formula; case; method; remark; result
full-Heusler Ga2IrLi; -; r2SCAN+SOC; not checked against measurements; squared intraband plasma frequency in energy units, ħ²ω_p² 50.8 eV²
elementary step CH3CH2CH3* → CH3CH2CH2* + H* at the Ni/Si-terminated (111) surface of NiSi; -; RPBE//rev-vdW-DF2; -; E_a,app (from the gas-phase reactant) 1.48 eV
decomposition of surface-bound AlHCl to surface-bound AlH and chlorine adatom on W(110); -; rev-vdW-DF2; -; "d(Al–Cl) at the transition state for the bond being cleaved 2.85 Å; imaginary frequency of the transition state (magnitude, rigid slab) 77 1/cm; total net Bader charge of the adsorbed species in the TS geometry -0.33 e; ZPE correction to the forward barrier -0.03 eV"
silylation channel of the gas-phase SiCl4 + Si2H6 reaction leading to SiH3SiCl3 + SiH3Cl; -; transition-state theory with Eckart tunneling on PW6B95-D3(BJ)//ωB97X-D3(BJ); not checked against measurements; "decadic logarithm of the reaction rate constant in cm³ per molecule per second at 100 °C in the high-pressure limit -48.1; decadic logarithm of the reaction rate constant in cm³ per molecule per second at 200 °C in the high-pressure limit -40.9; decadic logarithm of the reaction rate constant in cm³ per molecule per second at 300 °C in the high-pressure limit -36.2; decadic logarithm of the reaction rate constant in cm³ per molecule per second at 400 °C in the high-pressure limit -32.8"
gas-phase dissociative ionization e⁻ + AsEt2 → AsEt⁺ + C2H5 + 2 e⁻; -; B2GP-PLYP-D3(BJ)//ωB97X-D3(BJ); not checked against measurements; thermochemical threshold at 0 K 10.78 eV
oxygen interstitial close to the amorphous HfO2/amorphous InGaZnO4 interface; d = 1.4 Å from interface 1 into a-InGaZnO4, bonding: 1 O (q = +2), 1 Ga + 3 Zn (q = -2); HSE06; "one site in one model; includes a wider rearrangement of the stack; the defect moves or rebonds away from this site; not converged with the cell's size; this method missed its lab check"; effective electron correlation energy, U_eff, of the defect in charge state +1 -0.99 eV
interstitial H in amorphous In-Ga-Zn oxide (In:Ga:Zn = 2:2:1); charge +1, as a hydroxyl whose O is bonded to Ga at 1.83 Å, In at 2.18 Å, with the next O 1.69 Å from H; r²SCAN; "a learned potential made the glass; this method's wavenumbers just missed their lab check"; "harmonic wavenumber of the O–H stretching mode 3268 1/cm; O-H bond length 0.986 Å; Bader atomic charge of H 0.63 e"
otherwise H-terminated Si(001)-(2×1); reaction GaCl3(g) → GaCl2* + Cl* (dissociative adsorption) at the two atoms of one dimer (bare Si and bare Si), 2.36 nm² surface cell; rev-vdW-DF2//r2SCAN+rVV10; not checked against measurements; E(product) − E(separated reactants) -2.67 eV
gaseous GeMe3(SiCl3)⁺; doublet, cation of: trimethyl(trichlorosilyl)germane; ωB97X-D3(BJ); -; ZPE correction 3.173 eV
aqueous equilibrium [Cu(C2H5O7P2)(H2O)4]⁻ ⇌ [Cu(C2H5O7P2)(OH)(H2O)2]²⁻ + H2O + H⁺; ligand, in any protonation state: 1-hydroxyethane-1,1-diphosphonate; ωB97M-V/C-PCM//B3LYP-D4 with no outer waters and a literature proton hydration energy; the same calculation in ωB97M-V/SMD missed its lab check; −log K_a at 25 °C 4.0
H-terminated Si0.5Ge0.5(100)-(2×1) (one H per dimer atom); "N atom (in C2H6N; bonded to 2 C, and to Si of the surface) of reacted Sn(NMe2)4 (split into C6H18N3Sn (on Ge) and C2H6N (on Si)), θ = 0.82 nm⁻²"; r2SCAN on r2SCAN+rVV10 geometries; "one random arrangement of the alloy; other products may be lower"; "ground-state q_Bader(N) -1.56 e; Bader charge of N with the core hole (hole charge included) -1.34 e; number of electrons gained by the adsorbate on core-hole formation from Bader analysis, which overestimates the charge transfer 0.19"
OH-covered SiO2 (0001) surface (α-quartz model) with 9.7 silanediol-type hydroxyls per nm², counted as OH; etch step (*O)2Si(OH)2 + HBr(g) → (*O)2SiBr(OH) + H2O(g) (HBr replacing OH), 1.44 nm² surface cell; HSE06-D3(BJ)//r2SCAN+rVV10; not checked against measurements; "adsorption energy of the unreacted molecule (negative = exothermic) -0.27 eV; ΔE (separated reactants → separated products) 0.45 eV; energy of the adsorbed product state with respect to the separated reactants 0.25 eV; E_des(product) 0.20 eV"
cleavage of a bond to H in SiH3N(C(CH3)(NCH3))(CH3)* forming SiH2N(C(CH3)(NCH3))(CH3)* and H* on ruthenium (10-15); -; rev-vdW-DF2; "this method missed its lab check; it probably has a faster way to split"; "energy barrier for the surface reaction from the adsorbed initial state 0.03 eV; E_a,app (from the gas-phase reactant) -4.67 eV"
amorphous In-Ga-Zn oxide (In:Ga:Zn = 1:4:1); "O atom (bonded to 3 Ga; 2.13 Å from the defect) at an O vacancy (charge 0; the missing O was bonded to 3 Ga; nearest metals Ga at 1.4 Å, Ga at 1.6 Å, Ga at 2.1 Å, Ga at 2.8 Å and Ga at 3.4 Å)"; r²SCAN; "not checked against measurements; a learned potential made the glass; with the core hole its sign may differ"; "initial-state O 1s binding energy relative to the average for oxygen in the defect-free film 0.03 eV; defect-induced initial-state shift in the O 1s binding energy of the same atom 0.45 eV"
2H-tungsten diselenide; complex of nitrogen incorporated on the selenium sublattice and niobium incorporated on the tungsten sublattice, 2H polytype, at the measured lattice, charge 0, Cs symmetry, local vibrational mode: the highest of 3; GGA-PBEsol; -; harmonic wavenumber ν̃ 603 1/cm
the reaction Ti(C6H6)2(g) + 2/3 Si3H8(g) → TiSi2(s) + 2 C6H6(g) + 8/3 H2(g); -; CCSD(T) with measured sublimation enthalpies and rev-vdW-DF2's formation energy of the solid; -; reaction enthalpy at 298 K -2.22 eV